Simulation summary

Calculations on neutral copper at an interstitial site (Cu_i) in ordered Cd0.75Zn0.25S (Pm, no. 6) (periodic cell with 32 atoms) with DFT (r2SCAN) yield a computed widest gap near the Fermi level of 1.291 eV and a computed gap between filled and empty levels of 0.000 eV.
With DFT (PBEsol), we obtain for a cadmium dopant on a vanadium site (Cd_V) in wolframite-type InVO4 (sublattice concentration 1/4) (remark: doubtful: the cell isn't fully relaxed) a computed widest gap near the Fermi level of 1.434 eV and a computed gap between filled and empty levels of 0.000 eV.
In the lab, Sb2S3 (Pnma) shows a band gap of 1.72 eV (stibnite). Calculations on stibnite Sb2S3 (Pnma, no. 62) with optB88-vdW yield a computed widest gap near the Fermi level of 1.303 eV and a computed gap between filled and empty levels of 1.303 eV.
With B3LYP, we obtain for Ga2Al3BN6 (R3, no. 146) a computed widest gap near the Fermi level of 5.239 eV and a computed gap between filled and empty levels of 5.239 eV.
When undoped AlN (hexagonal, P63mc) is measured, the band gap is 6.28 eV (0 K). With GW (G0W0@PBEsol), we obtain for an indium dopant on an aluminum site (InAl) in AlN (P42/mnm, no. 136) (sublattice concentration 1/32) a computed widest gap near the Fermi level of 4.990 eV and a computed gap between filled and empty levels of 4.990 eV.
With DFT (LDA), we obtain for NaInTiF6 (P312, no. 149) a computed widest gap near the Fermi level of 2.984 eV and a computed gap between filled and empty levels of 2.984 eV.
Calculations on an arsenic dopant on a nitrogen site (AsN) (site 3 of 4) in InAl2N2P (Cm, no. 8) (sublattice concentration 1/12) with AM05 yield a computed widest gap near the Fermi level of 0.296 eV and a computed gap between filled and empty levels of 0.296 eV.
With ωB97X, we obtain for BaMnPtO6 (P312, no. 149) (remark: doubtful) a computed widest gap near the Fermi level of 5.762 eV and a computed gap between filled and empty levels of 5.762 eV.
Calculations on Ru substituting for Ti in tetragonal PbTiO3 (P4mm) (1 in 8) with hybrid DFT (HSE06) yield a computed widest gap near the Fermi level of 2.113 eV, a computed gap between filled and empty levels of 2.113 eV, a net spin moment of the cell of 2 μB and a largest spin moment on one atom of 1.131 μB.
With hybrid DFT (HSE06), we obtain for a carbon dopant on a nitrogen site (CN) (site 1 of 2) in Ga5AlN2P4 (Cm, no. 8) (sublattice concentration 1/6) a computed widest gap near the Fermi level of 0.882 eV and a computed gap between filled and empty levels of 0.000 eV.
Calculations on a lutetium dopant on a barium site (LuBa) (12-fold site) in Ba3SrNb2O9 (P-3m1, no. 164) (sublattice concentration 1/9) with hybrid DFT (HSE06) yield a computed widest gap near the Fermi level of 4.175 eV and a computed gap between filled and empty levels of 0.000 eV.
Calculations on an indium dopant on a cadmium site (InCd) (next to 4 S) in CdZn2S2Se (Cm, no. 8) (sublattice concentration 1/6) with hybrid DFT (HSE06) yield a computed widest gap near the Fermi level of 1.807 eV and a computed gap between filled and empty levels of 0.000 eV.
Calculations on a tin dopant on a vanadium site (Sn_V) in V2OF4 (P-1, no. 2) (sublattice concentration 1/8) with hybrid DFT (HSE06) yield a computed widest gap near the Fermi level of 2.397 eV, a computed gap between filled and empty levels of 2.397 eV, a net spin moment of the cell of 13 μB and a largest spin moment on one atom of 1.648 μB.
With hybrid DFT (HSE06), we obtain for RbTlCdSe2 (C2/m, no. 12) a computed widest gap near the Fermi level of 2.237 eV and a computed gap between filled and empty levels of 2.237 eV.
Calculations on a neutral antimony vacancy defect (VSb) (8-fold site) in KMg4Sb3 (P4/mmm, no. 123) (periodic cell with 32 atoms) with optB86b-vdW (remark: doubtful) yield a computed widest gap near the Fermi level of 0.334 eV.
When undoped SnO2 (tetragonal, P42/mnm) is measured, the band gap is 3.6 eV. Calculations on a palladium dopant on a tin site (PdSn) in rutile SnO2 (6.25% Pd doping) with DFT (r2SCAN) yield a computed widest gap near the Fermi level of 1.911 eV and a computed gap between filled and empty levels of 1.911 eV.